Simulation summary

PBEsol predicts that ZrNbW$_{4}$ (space group F-43m) has a volume of 17.6 Å³/atom.